Calculated properties

| compound | symmetry | system | method | remark | substitution energy [eV] |
|---|---|---|---|---|---|
| InTe-II | - | gold-on-indium substitution (Au_{In}), site fraction 1/16 | HSE06 hybrid DFT | - | 0.47 |
| Zr5Ge3 | P63/mcm | Sn substituting for Ge, 1 in 12 | GGA-PBEsol | - | 0.85 |
| 6R-S2Ta | R3m | molybdenum-on-tantalum substitution (Mo_{Ta}) (site 1 of 2), site fraction 1/8 | r2SCAN meta-GGA | doubtful: it includes the strain energy of another functional's geometry | 1.52 |
| orthorhombic ZnSiN2 | Pna21 | In substituting for Zn, 1 in 8 | r2SCAN+D4 | - | 3.20 |
| Cr6AlP | Pm-3 | Fe substituting for Cr, 1 in 24 | GAM | - | 0.88 |
| Al3AuGe2Y3 | P31m | hafnium-on-yttrium substitution (Hf_{Y}), site fraction 1/9 | HSE06 hybrid DFT | - | 1.24 |
| Cu2HfSe2Te | P-1 | I substituting for Se (next to 3 Cu and 1 Hf), 1 in 8 | GGA-PBEsol | - | 0.85 |
| Pt4AgTe8 | I-4m2 | Cl substituting for Te (4-fold site), 1 in 16 | r2SCAN meta-GGA | - | -0.07 |